KZn(HPO4)(H2PO4)·H2O (No. 2) by r2SCAN => stiffness matrix element C11 50.6 GPa, stiffness matrix element C12 21.0 GPa, stiffness matrix element C13 26.8 GPa, stiffness matrix element C22 47.8 GPa, stiffness matrix element C23 23.3 GPa, stiffness matrix element C33 37.4 GPa
KPbMoF6 (No. 163) by r2SCAN+U => Curie temp. 0.69 K, TMF 0.89 K, TCW 0.89 K, bandwidth of spin-wave excitations 0.21 meV, spin-wave stiffness constant D 0.91 meV Å², exchange stiffness constant 0.01 pJ/m
C3H10NO3P (No. 4) by r2SCAN+rVV10 => theoretical smallest direct band-gap energy Eg,dir 6.27 eV
CsGaSiO4 (No. 173) by r2SCAN => 3p orbital population per Si atom (occupied states) 0.9, mean energy of the filled silicon 3p states measured from the valence band edge -3.74 eV, 2p orbital population per O atom (occupied states) 5.1, mean energy of the filled oxygen 2p states measured from the valence band edge -2.07 eV
La2NSe (No. 166) by r2SCAN => interband imaginary permittivity ε″ at 3 eV 4.2, interband imaginary permittivity ε″ at 5 eV 7.4
CuZn5 (No. 8) by r2SCAN => volume 13.4 Å³ per atom
Tl3CdFe2F9 (No. 5) by HSE06 => magnitude of the largest Fe magnetic moment within atomic spheres 3.46 μ_B
CaAsN (No. 11) by r2SCAN => stiffness matrix element C44 37.5 GPa, stiffness matrix element C55 31.7 GPa, stiffness matrix element C66 45.9 GPa, stiffness matrix element C15 11.5 GPa, stiffness matrix element C25 5.7 GPa, stiffness matrix element C35 7.1 GPa
K2PdH4 (I4/mmm) by r2SCAN => hole eff. mass (ab plane) 18 m_e, hole eff. mass (c direction) 4.5 m_e
Nb4AuSiC2 (No. 187) by r2SCAN => mean ε2 over 800–2500 nm (interband only, no Drude term) 47
Ca2VN3 (No. 15) by r2SCAN => average net Bader charge per Ca atom 1.50 e, average net Bader charge per V atom 1.88 e, average net Bader charge per N atom -1.62 e
TlPbNpCl6 (No. 163) by r2SCAN+rVV10 => DOS effective mass md* of the conduction band 13 m_e, effective conduction band density of states (300 K) 1.2e+21 cm⁻³, spacing of the two lowest conduction bands in the spin channel of the CBM 0.00 eV, energy separation to the opposite-spin conduction band minimum 0.63 eV, hole density-of-states effective mass 18 m_e, Nv at 300 K 1.9e+21 cm⁻³
Ba8EuB6N12 (No. 221) by r2SCAN+SOC => net spin magnetization 0.16 T
ScSi2 (No. 12) by r2SCAN => real part of the dielectric constant at a wavelength of 633 nm 2.8, ε″(633 nm) 21
CaPt4Ge12 (Im-3) by r2SCAN => average net Bader charge per Ca atom 1.46 e, average net Bader charge per Pt atom -1.00 e, average net Bader charge per Ge atom 0.21 e
LaPt2Zn3 (No. 191) by r2SCAN => width of the hyperbolic frequency range 0.00 eV, mean ε2 over 800–2500 nm (interband only, no Drude term) 32